- methylated amorphous SiO2 (a model of SiOCH), with 2.8 Si-CH3 and 1.4 OH per nm², reaction O-H* + SiMe2(C2H4CF3)(NMe2) → O-SiMe2(C2H4CF3)* + HNMe2 (SiMe2(C2H4CF3)(NMe2) = (dimethylamino)dimethyl(3,3,3-trifluoropropyl)silane), 1.45 nm² cell: r2SCAN+rVV10 (remark: this method missed its lab check on barriers; one patch of a glass that a learned potential made; the slab may have a lower form) activation energy Ea referenced to the adsorbed state 0.51 eV, apparent activation energy relative to the separated reactants -0.42 eV
- Cl-covered Si(001)-2×1 with rebonded SB steps, reaction SiH3(g) + Cl* → SiH3Cl(g) (abstraction by a radical) at a surface Si atom that is rebonded to a step, 4.73 nm² cell: RPBE//r2SCAN+rVV10 (remark: r2SCAN+rVV10 missed its lab check on barriers; a barrierless path may exist; an electron probably moves on adsorption; the surface has already gained unpaired spins) Ea (relative to the adsorbed state) -0.12 eV